a-In–Ga–Zn–O with cation ratio In:Ga:Zn = 1:2:1, O atom (bonded to 1 In, 1 Ga and 1 Zn at 1.92 to 2.05 Å), defect-free quenched configuration #3 by r2SCAN with semicore states (remark: such values missed their lab check; a learned potential made the glass) => ¹⁷O NMR quadrupolar coupling parameter C_Q 4.05 MHz
gas-phase reaction SiCl3(OMe) → SiCl3 + OMe by a collision-limit estimate on r2SCAN-D4//PBE0-D3(BJ) (remark: not checked against measurements) => log10 of the upper limit to the high-pressure-limit rate constant (s⁻¹) at 200 °C -31.0, log10 of the upper limit to the high-pressure-limit rate constant (s⁻¹) at 300 °C -22.3, log10 of the upper limit to the high-pressure-limit rate constant (s⁻¹) at 400 °C -16.2
coherently strained Os on Au(110) by DFT-PBEsol (remark: the same calculation in r2SCAN+rVV10 missed its lab check on wetting; two layers have merged into one denser, buckled layer) => layer-resolved formation energy per atom, ML 3, relative to unstrained bulk metal 0.59 eV
H-transfer step from adsorbed CH₂CHOH to the Rh(111) surface, CH₂CHOH* → CH₂COH* + H* by optB88-vdW//rev-vdW-DF2 (remark: not checked against measurements) => reaction energy relative to isolated adsorbed species, without coadsorbate interactions -0.17 eV
PHF₂ → PHF + F (gas phase) by B2GP-PLYP-D3(BJ)//ωB97X-D3(BJ) (remark: not checked against measurements) => bond dissociation energy at 0 K 5.12 eV
surface step TiCl₂* + H* ⟶ TiCl* + HCl* on Al₃Ti(110) terminated by Al by r2SCAN+rVV10//rev-vdW-DF2 (remark: the same calculation in rev-vdW-DF2 missed its lab check) => activation energy relative to the separately adsorbed reactants 2.01 eV
alpha-Si3N4 in P31c, La on Si's site, on the 6c site with 4 N neighbours at a mean 1.74 Å by G₀W₀@r2SCAN + r2SCAN relaxation energies (remark: less sure for a partly filled d or f shell; a charge may not be stable; an unsure finite-size correction; the carriers may be the host's own; the host's gap may be too narrow; not converged with the cell's size; not checked against measurements) => transition level ε(+3/+2) measured from the VBM 0.40 eV
AlN, Bᵢ center, charge state +3, free-carrier scattering neglected, defect concentration 1 × 10²⁰ cm⁻³ by HSE06 (partly with r2SCAN force constants) + T-matrix and Boltzmann transport (remark: the same calculation in r2SCAN missed its lab check on dopants that give free carriers; the defect's scattering is probably a little low; from a small supercell, whose images affect the defect strongly) => average defect scattering rate of 2 THz phonons from the force-constant difference alone 0.73 ns⁻¹, average defect scattering rate of 3 THz phonons from the force-constant difference alone 5.0 ns⁻¹, average defect scattering rate of 4 THz phonons from the force-constant difference alone 27 ns⁻¹, average defect scattering rate of 6 THz phonons from the force-constant difference alone 190 ns⁻¹, average defect scattering rate of 8 THz phonons from the force-constant difference alone 190 ns⁻¹, average defect scattering rate of 12 THz phonons from the force-constant difference alone 190 ns⁻¹
single Ni adatom on the adsorbate-free Ti-terminated TiN(111) face, prior to any reaction with the substrate by r2SCAN+rVV10 (remark: this method missed its lab check; the program warned about an electronic state; the slab's magnetism may be an artefact) => E_bind vs. free atom (> 0 if bound) 4.50 eV
F on O's site in amorphous In-Ga-Zn oxide (In:Ga:Zn = 2:1:2), charge +1, as a fluoride ion, with F bonded to Ga at 1.90 Å, Zn at 2.16 Å, Ga at 2.21 Å by DFT (r2SCAN) (remark: a learned potential made the glass) => wavenumber of the highest harmonic normal mode of the defect in a frozen host 425 1/cm, net Bader charge of that fluorine atom -0.80 e
monoclinic HfO₂, Bᵢ center, N↑ − N↓ equivalent to 0 μB at q = +3 and 1 μB at q = +2, higher-lying local minimum at q = +2 by DD-r2SCAN (remark: one charge is never the lowest (negative U); such values missed their lab check) => relaxation energy in charge state +3, from the equilibrium geometry of charge state +2 1.22 eV, Huang–Rhys factor on the q = +3 potential energy surface, starting from the q = +2 structure 36, energy of the effective phonon mode at charge +3, 1D configuration coordinate for the +3/+2 transition 29 meV, energy of the effective phonon mode at charge +2, 1D configuration coordinate for the +3/+2 transition 27 meV
aqueous conversion of [Ni(C6H4O2)(H2O)4] (octahedral, triplet, ligand bound by 2 phenolic O) to [Ni(C6H5O2)(OH)(H2O)4] (octahedral, triplet, ligand bound by 1 phenolic O, protonated at phenolic O), balanced by liquid water; ligand, in any protonation state: catecholate by r2SCAN-D4/SMD//B3LYP-D4 with no outer waters (remark: not checked against measurements; a structure keeps a stray imaginary mode) => standard Gibbs energy difference (products − reactants) at 25 °C 27.2 kJ/mol
reaction IrCp(CO)2(g) + 10 HCOOH(g) → Ir(s) + 17 CO(g) + 15/2 H2(g) + 5 H2O(g) by rev-vdW-DF2 (remark: this method missed its lab check, putting depositions too far uphill) => reaction energy (electronic) 16.77 eV, reaction free energy ΔG(T = 200 °C, pi = 1 bar for each gas) 1.76 eV, reaction free energy ΔG(T = 300 °C, pi = 1 bar for each gas) -0.86 eV, reaction free energy ΔG(T = 400 °C, pi = 1 bar for each gas) -3.48 eV
bond scission of adsorbed Ta(C₂H₅)Cl₄ that gives TaCl₄* and C₂H₅* on the Al-terminated (110) surface of Al₃Ta by harmonic transition-state theory on rev-vdW-DF2 (remark: this method missed its lab check on barriers; the program warned about an electronic state) => base-10 logarithm of the per-site reverse rate constant in s⁻¹ at 300 °C and unit coverages 0.8
gaseous TaF(OH), name: fluoro(hydroxo)tantalum by ωB97X-D3(BJ) (remark: a ground state's spin is unsure) => zero-point energy EZP 0.394 eV, smallest harmonic wavenumber 51 1/cm, ω_max (harmonic) 4019 1/cm
wurtzite-structure AlN containing 8.33 at.% magnesium and 8.33 at.% titanium relative to total cations, unstressed, disorder represented by a single Al₄₀Mg₄Ti₄N₄₈ quasirandom cell by r2SCAN+rVV10 => ε11^S (static, ⊥ c) 8.55, κ33 (static, fixed strain) 10.92
adsorbate-free monoclinic ZrO₂(001), etch step HCl(g) → Cl (on 2 Zr) + H (on 1 O) (HCl splitting its H-Cl bond, starting over Zr and O), computational cell spanning 1.07 nm² in the surface plane by HSE06-D3(BJ)//r2SCAN+rVV10 (remark: not checked against measurements; the surface is metastable, as it has a lower form) => reaction energy from separated reactants to product -1.68 eV
fragmentation of gaseous NbO(OH) into NbO and OH⁻ upon electron capture by B2GP-PLYP-D3(BJ)//ωB97X-D3(BJ) (remark: not checked against measurements) => thermochemical threshold Eth(0 K) 2.95 eV
reaction Mo(CH3C(CH2)(CH3)N)((CH3)3CN)(N(CH3)2)2* → Mo((CH3)3CN)(N(CH3)2)2* + CH3C(CH2)(CH3)N* on Mo(321) by r2SCAN+rVV10//rev-vdW-DF2 (remark: this method puts whole depositions too far uphill) => reaction energy relative to isolated adsorbed species, without coadsorbate interactions -1.63 eV
4H-SiC, Mg_{Si} center, polytype 4H, cubic (k) Si site, charge state -2, N_def = 1E20 cm^-3, direction-averaged, carrier scattering of phonons omitted by PBEsol (partly with r2SCAN force constants) + T-matrix and Boltzmann transport (remark: the same calculation in r2SCAN missed its lab check on dopants that give free carriers) => phonon thermal conductivity at 300 K with the defect's mass mismatch but unchanged force constants 419 W/(m·K)
(101) surface of α-cristobalite SiO₂ with a single-silanol density of 4.9 nm⁻², etch step (*O)SiF3 + HBr(g) → *OH + SiBrF3(g) (HBr breaking the last Si-O back bond; once the site has reacted with 2 HF), computational cell spanning 1.63 nm² in the surface plane by rev-vdW-DF2//r2SCAN+rVV10 (remark: r2SCAN+rVV10 missed its lab check on barriers; a higher saddle may lie on the way; the saddle covers only a later part of the step) => Ea from the start of the path 1.30 eV, ΔETS vs. isolated reactants 0.92 eV, maximum energy increase from any state to any later state along the reaction path, counting desorption 1.30 eV
InGaZnO4 in P2/m, vacancy of Zn next to a vacancy of Zn, Ga and Zn ordered in rows, charge -1, spin 1/2, about C1 symmetry, nucleus: Ga with 4 O at 1.83 to 1.88 Å, 3.96 Å from the atom with the most spin by r2SCAN on HSE06 geometries => nuclear quadrupole coupling constant (NQCC) of gallium-69 -23.1 MHz, atomic spin population (Voronoi partitioning) 0.000 electrons
amorphous Si₂₈B₂₄N₅₄C₈H₁₀ cell representing SiBCN with 8 at.% H, reaction Si-C + NH3 → Si-NH2 + H-C of one molecule with one Si-C bond, for one representative 1.88 Å Si–C bond, attacked Si coordinated by 3 N and 1 C, leaving C by 1 B and 3 Si, at 77°, 99° and 115° to the breaking bond by r2SCAN+rVV10 (remark: this method missed its lab check on reaction energies; the glass is a bond-switching model; this glass's gap and easiest reactions may be those of defects; counted from a lower form of the glass) => ΔG of reaction at 25 °C, 1 bar per gas 0.49 eV, ΔG of reaction at 400 °C, 1 bar per gas 1.12 eV, ΔG of reaction at 900 °C, 1 bar per gas 1.91 eV
perovskite SrTiO₃:Y,Nb (1 Y_Ti + 1 Nb_Ti per 4 f.u.), 0 K clamped monodomain response, lowest-energy atomic arrangement found, zero-stress geometry in P1, axes apc ≤ bpc ≤ cpc by DFT (LDA) (remark: the same calculation in r2SCAN+rVV10 missed its lab check; the field probably drives it into or near another form; the cell is polar, so this may be a frozen ferroelectric's response; omits the quantum motion that keeps real SrTiO3 non-polar) => large-signal permittivity along c over ±1 MV/cm 163, induced polarization P_ind at E = 1 MV/cm (along c, stiffer polarity) 4.62 μC cm⁻², energy-storage density W at E = 1 MV/cm (E ∥ c, stiffer polarity) 2.25 J/cm³, dielectric polarization induced by a c-axis bias of 1 MV/cm of the softer polarity 24.08 μC cm⁻², ESD at 1 MV/cm (along c, softer polarity) 14.70 J/cm³
GaN, Nᵢ–P_{N} center, lowest formation energy configuration for each q by hybrid DFT (HSE06) (remark: not checked against measurements) => Ω_rel at q = 0 21.8 Å^3, strain derivative of the formation energy in charge state 0 under tensile biaxial strain in the (001) plane -429 meV/%, minimum ∂E_form/∂ε over orientations, uniaxial tension along [100] with lateral relaxation, charge state 0 -180 meV/%, dE_f/dε for uniaxial stress ∥ [100] (ε > 0 in tension, q = 0, max. over orientations) -76 meV/%
gaseous MnCp(CO)2(PF3) by PBE0-D3(BJ) => dipole moment of the molecule, μ 3.63 D, energy of the highest occupied molecular orbital -6.95 eV, computed HOMO–LUMO gap 6.32 eV, ZPVE 301.6 kJ/mol, standard-state entropy at 298 K 480 J/(mol K), harmonic wavenumber of the most intense infrared absorption 2056 1/cm
Si(100)-(2×1) surface made up of H–Si–Si–OH dimers with all OH groups on one side of the row, band of the C-H stretch of CH2 bonded to C and N (the lower in wavenumber of 2 such; one mode per cell) at the reacting site after the step O-H* + Hf(NEtMe)4 → O-Hf(NEtMe)3* + HNEtMe, cell covering 1.2 square nanometres by rev-vdW-DF2 (remark: not checked against measurements; the product may have lower forms) => IR intensity per cell with the field normal to the surface 8.0 km/mol
gas-phase dissociation ReO3Me⁺ (rearranged) → ReO2Me⁺ + O by ωB97M-V//ωB97X-D3(BJ) (remark: not checked against measurements) => D(0 K) 5.19 eV
one Sn atom on a free-standing pristine MoSe₂ monolayer with the trigonal prismatic 1H structure by HSE06+rVV10 on r2SCAN+rVV10 geometries (remark: not checked against measurements; assumes that the spin changes freely) => penetration barrier through the sheet from the landing site 3.70 eV
reaction Ni(iPr-amd)2* → Ni(CH3CH(CH3)NC(CH3)NC(CH3)CH3)(iPr-amd)* + H* on Ni-terminated δ-Ni2Si(100) (axes b < a < c), iPr-amd: N,N'-diisopropylacetamidinate by RPBE//rev-vdW-DF2 (remark: this method puts whole depositions too far uphill) => reaction energy relative to isolated adsorbed species, without coadsorbate interactions -0.34 eV
the gas-phase dissociative electron attachment e⁻ + SnH(OMe)3 → Sn(OMe)3 + H⁻ by PBE0-D3(BJ)//ωB97X-D3(BJ) (remark: not checked against measurements) => thermochemical threshold Eth(0 K) 2.23 eV
the gas-phase dissociative ionization e⁻ + HfF2Cl2 → HfF2Cl⁺ + Cl + 2 e⁻ by ωB97M-V//ωB97X-D3(BJ) (remark: not checked against measurements) => thermochemical threshold Eth(0 K) 13.22 eV